DFT results

compound  case  functional  remark  result
Th at the Ir/SiO2 coincidence phase boundary, (111) plane of Ir against the O-terminated (0001) plane of α-quartz SiO2  one solute per 0.83 nm² of interface, lattice-matched at 13:4 surface cells with a 13.9° twist, mismatch strain of -0.4% and -0.4% taken up by SiO2  DFT (PBEsol)  the same calculation in r2SCAN missed its lab check; an idealized interface, with no sites tried inside the SiO2; the partner has distorted; the fracture surfaces are metastable; the bare oxygen-rich face may have a lower form  Δ(2γ_int) per solute atom in the Rice-Wang model, solute on the Ir fracture surface (negative = embrittling) 3.08 eV
Zn substituting for Ru at the Σ5 (310)[001] symmetric tilt grain boundary in CsCl-type RuAl  one solute atom per 0.84 nm²  DFT (PBEsol)  not checked against measurements  change in ideal work of separation per segregant atom, Rice-Wang thermodynamic model, segregant at its most favourable site on either fracture surface (negative if embrittling) -1.14 eV
In at the Cu(111)/Ta-terminated rock-salt TaN(111) coincidence interface  one solute per 0.72 nm² of interface, lattice-matched at 13:9 surface cells with a 13.9° twist, mismatch strain of -2.3% and -2.3% taken up by TaN  r2SCAN meta-GGA  this method missed its lab check; an idealized interface, with no sites tried inside the TaN; the partner has distorted; the conductor would break within itself first  change in ideal work of separation per segregant atom, Rice-Wang thermodynamic model, segregant on the TaN fracture surface (negative if embrittling) -0.87 eV; solute effect on work of separation, ΔW_sep per unit area, solute on the TaN cleavage surface -0.19 J m-2
Ru Σ7 (0001) twist GB (hcp) with Ti  Γ = 1/1.33 atoms/nm²  r2SCAN meta-GGA  only its sign was checked against measurements  change in ideal work of separation per segregant atom, Rice-Wang thermodynamic model, segregant at its most favourable site on either fracture surface (negative if embrittling) -0.13 eV; areal change in separation energy caused by the solute, for the most favorable site on either fracture surface -0.02 J m-2
N at the Cu/SiO2 coincidence phase boundary, (111) plane of Cu against the O-terminated (0001) plane of α-quartz SiO2  one solute per 0.66 nm² of interface, lattice-matched at 4:1 surface cells with a 0° twist, mismatch strain of 2.8% and 2.8% taken up by SiO2  DFT (PBEsol)  the same calculation in r2SCAN missed its lab check; an idealized interface, with no sites tried inside the SiO2; the conductor would break within itself first; the bare oxygen-rich face may have a lower form  Δ(2γ_int) per solute atom in the Rice-Wang model, solute on the Cu fracture surface (negative = embrittling) -1.06 eV
Cl substituting for Si at the tetragonal MoSi2(110)/Ta-terminated WC-type TaN(0001) coincidence interface  one solute per 0.71 nm² of interface, lattice-matched at 4:9 surface cells with a 0.1° twist, mismatch strain of 2.8% and 2.5% taken up by TaN  DFT (PBEsol)  the same calculation in r2SCAN missed its lab check; an idealized interface, with no sites tried inside the TaN; the conductor would break within itself first  change in ideal work of separation per segregant atom, Rice-Wang thermodynamic model, segregant on the TaN fracture surface (negative if embrittling) -4.54 eV
S solute at the CSL-matched Cu(111)‖Ru(0001) interface  0.72 nm² of interface per solute atom, supercell with 13:12 surface cells, rotation angle 16.1°, in-plane strains in Ru of -2.7% and -2.7%  DFT (PBEsol)  the same calculation in r2SCAN missed its lab check; an idealized interface, with no sites tried inside the Ru; the conductor would break within itself first  Δ(2γ_int) per solute atom in the Rice-Wang model, solute on the Cu fracture surface (negative = embrittling) -1.38 eV
Pt at the coincidence interface of Mo(001) with TiN(001)  one solute atom per 0.79 nm², matched at 8:9 surface cells, rotated by 45°, TiN strained by -0.7% and -0.7%  r2SCAN meta-GGA  this method missed its lab check; an idealized interface, with no sites tried inside the TiN  change in ideal work of separation per segregant atom, Rice-Wang thermodynamic model, segregant on the TiN fracture surface (negative if embrittling) 4.18 eV; solute effect on work of separation, ΔW_sep per unit area, solute on the TiN cleavage surface 0.84 J m-2
B at the fcc Ir Σ5 (210)[001] symmetric tilt GB  Γ = 1/0.83 atoms/nm²  DFT (PBEsol)  only its sign in r2SCAN was checked against measurements; the fracture surfaces are metastable  change in ideal work of separation per segregant atom, Rice-Wang thermodynamic model, segregant at its most favourable site on either fracture surface (negative if embrittling) -0.15 eV
P substituting for Co at the coincidence interface of Si-terminated CoSi2(111) with Ti(0001)  one solute atom per 0.86 nm², matched at 7:12 surface cells, rotated by 10.9°, Ti strained by -2.2% and -2.2%  RPBE  the same calculation in r2SCAN missed its lab check; an idealized interface, with no sites tried inside the Ti; the partner has distorted; the fracture surfaces are metastable; the interface was relaxed in a higher electronic state; the conductor would break within itself first  Δ(2γ_int) per solute atom in the Rice-Wang model, solute on the Ti fracture surface (negative = embrittling) -1.83 eV
Si-site Mg at the symmetric tilt grain boundary with (112) boundary plane and [1-10] tilt axis in C11b MoSi2  Γ = 1/0.82 atoms/nm²  RPBE  not checked against measurements  change in ideal work of separation per segregant atom, Rice-Wang thermodynamic model, segregant at its most favourable site on either fracture surface (negative if embrittling) -0.22 eV
interstitial N atom at the Σ5 (210)[001] symmetric tilt boundary of fluorite-structured NiSi2  Γ = 1/1.30 atoms/nm²  r2SCAN meta-GGA  not checked against measurements; the cut leaves faces that lie above the crystal's plain ones  change in ideal work of separation per segregant atom, Rice-Wang thermodynamic model, segregant remaining at its as-fractured site (negative if embrittling) 0.23 eV; change in ideal work of separation per area, solute remaining where cleavage leaves it 0.03 J m-2; ΔE_seg,FS of an interstitial solute from bulk NiSi2, no solute repositioning after cleavage (negative if bound) -2.46 eV
sigma-9 (114)[1-10] symmetric tilt grain boundary in bcc W containing B  Γ = 1/0.85 atoms/nm²  r2SCAN meta-GGA  only its sign was checked against measurements  change in ideal work of separation per segregant atom, Rice-Wang thermodynamic model, segregant at its most favourable site on either fracture surface (negative if embrittling) 0.38 eV; areal change in separation energy caused by the solute, for the most favorable site on either fracture surface 0.07 J m-2
Cl substituting for Al at the metastable form of the coincidence interface of Al3Sc(111) with N-terminated wurtzite AlN(000-1)  one solute per 1.16 nm² of interface, lattice-matched at 4:13 surface cells with a 13.9° twist, mismatch strain of 3.2% and 3.2% taken up by AlN  RPBE  the same calculation in r2SCAN missed its lab check; an idealized interface, with no sites tried inside the AlN; the clean interface may be only metastable; the fracture surfaces are metastable; the conductor would break within itself first; includes a transfer of charge that parted faces wouldn't have  change in ideal work of separation per segregant atom, Rice-Wang thermodynamic model, segregant on the AlN fracture surface (negative if embrittling) 0.09 eV
P substituting for Si at the coincidence interface of C54 TiSi2(001) with Si-terminated 3C-SiC(111)  one solute atom per 0.59 nm², matched at 3:7 surface cells, rotated by 10.7°, SiC strained by 1.6% and 1%, with a the shortest axis and c the longest  RPBE  the same calculation in r2SCAN missed its lab check; an idealized interface, with no sites tried inside the SiC; includes a transfer of charge that parted faces wouldn't have  change in ideal work of separation per segregant atom, Rice-Wang thermodynamic model, segregant on the SiC fracture surface (negative if embrittling) -0.89 eV
Al substituting for Si at the Σ9 (221)[1-10] symmetric tilt grain boundary in fluorite CoSi2  Γ = 1/1.27 atoms/nm²  r2SCAN meta-GGA  not checked against measurements  change in ideal work of separation per segregant atom, Rice-Wang thermodynamic model, segregant at its most favourable site on either fracture surface (negative if embrittling) 0.32 eV; areal change in separation energy caused by the solute, for the most favorable site on either fracture surface 0.04 J m-2; free-surface segregation energy ΔE_seg^FS in CoSi2, relative to the solute on a substitutional bulk site, for the most stable site on either fracture surface (negative = segregation favored) -0.07 eV
S_Ni at the Σ5 (210)[001] STGB of CsCl-type NiAl  Γ = 1/0.73 atoms/nm²  RPBE  not checked against measurements  change in ideal work of separation per segregant atom, Rice-Wang thermodynamic model, segregant remaining at its as-fractured site (negative if embrittling) -2.45 eV
S substituting for Ti at the coincidence interface of C54 TiSi2(001) with Ru(0001)  interfacial solute concentration 1 atom per 0.79 nm², surface meshes matched 1:3, azimuthal rotation 29.9°, epitaxial strains in Ru of 2% and 1.4%, Miller indices for a < b < c  r2SCAN meta-GGA  this method missed its lab check; an idealized interface, with no sites tried inside the Ru; the conductor would break within itself first  change in ideal work of separation per segregant atom, Rice-Wang thermodynamic model, segregant on the TiSi2 fracture surface (negative if embrittling) -4.05 eV; solute effect on work of separation, ΔW_sep per unit area, solute on the TiSi2 cleavage surface -0.83 J m-2
grain-boundary Si in fcc Rh, S11 (113)[1-10] symmetric tilt boundary  Γ = 1/0.84 atoms/nm²  DFT (PBEsol)  only its sign in r2SCAN was checked against measurements  change in ideal work of separation per segregant atom, Rice-Wang thermodynamic model, segregant at its most favourable site on either fracture surface (negative if embrittling) -0.54 eV
C at the Cu/β-Si3N4 coincidence phase boundary, (111) plane of Cu against (0001) plane of β-Si3N4  one solute per 0.50 nm² of interface, lattice-matched at 9:1 surface cells with a 0° twist, mismatch strain of -0.3% and -0.3% taken up by Si3N4  r2SCAN meta-GGA  this method missed its lab check; an idealized interface, with no sites tried inside the Si3N4; the conductor would break within itself first; the fracture surfaces are metastable  Δ(2γ_int) per solute atom in the Rice-Wang model, solute on the Cu fracture surface (negative = embrittling) 0.51 eV; work of separation with solute minus that without, per area (solute on the Cu side of the fracture) 0.16 J m-2
W-site Ti at the symmetric tilt grain boundary with (112) boundary plane and [1-10] tilt axis in C11b WSi2  Γ = 1/0.82 atoms/nm²  DFT (PBEsol)  not checked against measurements  change in ideal work of separation per segregant atom, Rice-Wang thermodynamic model, segregant at its most favourable site on either fracture surface (negative if embrittling) 0.18 eV
interstitial H at the coincidence interface of tetragonal MoSi2(110) with Ti(0001)  0.71 nm² of interface per solute atom, supercell with 4:9 surface cells, rotation angle 0.1°, in-plane strains in Ti of 2.8% and 2.5%  DFT (PBEsol)  the same calculation in r2SCAN missed its lab check; an idealized interface, with no sites tried inside the Ti; the conductor would break within itself first  Δ(2γ_int) per solute atom in the Rice-Wang model, solute on the Ti fracture surface (negative = embrittling) -0.50 eV
O at the coincidence interface of Cu(001) with TiN(001)  one solute atom per 0.83 nm², matched at 13:9 surface cells, rotated by 33.7°, TiN strained by 1.5% and 1.5%  DFT (PBEsol)  the same calculation in r2SCAN missed its lab check; an idealized interface, with no sites tried inside the TiN  Δ(2γ_int) per solute atom in the Rice-Wang model, solute on the Cu fracture surface (negative = embrittling) -1.21 eV
Σ5 (310)[001] symmetric tilt CSL boundary in L1₂ Al3Sc with Al substituted by Ru  Γ = 1/1.06 atoms/nm²  r2SCAN meta-GGA  not checked against measurements  change in ideal work of separation per segregant atom, Rice-Wang thermodynamic model, segregant at its most favourable site on either fracture surface (negative if embrittling) 0.88 eV; areal change in separation energy caused by the solute, for the most favorable site on either fracture surface 0.13 J m-2; free-surface segregation energy ΔE_seg^FS in Al3Sc, relative to the solute on a substitutional bulk site, for the most stable site on either fracture surface (negative = segregation favored) -0.76 eV
Ni at the Mo/β-Si3N4 coincidence phase boundary, (110) plane of Mo against (0001) plane of β-Si3N4  one solute per 1.05 nm² of interface, lattice-matched at 15:2 surface cells with a 19.5° twist, mismatch strain of 3.6% and 1.5% taken up by Si3N4  DFT (PBEsol)  the same calculation in r2SCAN missed its lab check; an idealized interface, with no sites tried inside the Si3N4; the fracture surfaces are metastable; includes a transfer of charge that parted faces wouldn't have  change in ideal work of separation per segregant atom, Rice-Wang thermodynamic model, segregant on the Si3N4 fracture surface (negative if embrittling) 0.10 eV
Ti at the Σ7(111) twist GB in fcc Cu  Γ = 1/1.16 atoms/nm²  r2SCAN meta-GGA  only its sign was checked against measurements  change in ideal work of separation per segregant atom, Rice-Wang thermodynamic model, segregant remaining at its as-fractured site (negative if embrittling) 0.43 eV; change in ideal work of separation per area, solute remaining where cleavage leaves it 0.06 J m-2
S substituting for Sc at the coincidence interface of Al3Sc(111) with two sheets of graphene  one solute atom in 0.87 nm², cells matched 3:16 at the surfaces, in-plane twist 30°, graphene strains 1.8% and 1.8%  rev-vdW-DF2  the same calculation in r2SCAN missed its lab check; an idealized interface, with no sites tried inside the graphene  change in ideal work of separation per segregant atom, Rice-Wang thermodynamic model, segregant on the Al3Sc fracture surface (negative if embrittling) -0.09 eV
S substituting for Si at the coincidence interface of Si-terminated CoSi2(111) with Ta-terminated WC-type TaN(0001)  one solute atom per 0.86 nm², matched at 7:12 surface cells, rotated by 10.9°, TaN strained by -2.2% and -2.2%  r2SCAN meta-GGA  this method missed its lab check; an idealized interface, with no sites tried inside the TaN; the conductor would break within itself first  change in ideal work of separation per segregant atom, Rice-Wang thermodynamic model, segregant on the TaN fracture surface (negative if embrittling) -2.21 eV; solute effect on work of separation, ΔW_sep per unit area, solute on the TaN cleavage surface -0.41 J m-2
Cu substituting for Si at the coincidence interface of tetragonal MoSi2(110) with Ti-terminated TiN(111)  one solute atom per 0.71 nm², matched at 4:9 surface cells, rotated by 0.1°, TiN strained by 0.9% and 0.6%  RPBE  the same calculation in r2SCAN missed its lab check; an idealized interface, with no sites tried inside the TiN; the conductor would break within itself first  change in ideal work of separation per segregant atom, Rice-Wang thermodynamic model, segregant on the MoSi2 fracture surface (negative if embrittling) -0.60 eV
O at the Σ11 (332)[1-10] symmetric tilt grain boundary in bcc Mo  one solute atom per 0.93 nm²  DFT (PBEsol)  only its sign in r2SCAN was checked against measurements  change in ideal work of separation per segregant atom, Rice-Wang thermodynamic model, segregant remaining at its as-fractured site (negative if embrittling) -1.04 eV
B segregated to the coincidence interface between Ru(0001) and Ta-terminated TaN(0001) in the WC structure  one solute per 1.01 nm² of interface, lattice-matched at 16:13 surface cells with a 13.9° twist, mismatch strain of 2.2% and 2.2% taken up by TaN  DFT (PBEsol)  the same calculation in r2SCAN missed its lab check; an idealized interface, with no sites tried inside the TaN; the conductor would break within itself first  Δ(2γ_int) per solute atom in the Rice-Wang model, solute on the Ru fracture surface (negative = embrittling) 0.57 eV
Te segregated at the Σ9 (221)[1-10] symmetric tilt grain boundary in fcc Ag  Γ = 1/0.76 atoms/nm²  DFT (PBEsol)  only its sign in r2SCAN was checked against measurements  change in ideal work of separation per segregant atom, Rice-Wang thermodynamic model, segregant at its most favourable site on either fracture surface (negative if embrittling) -1.25 eV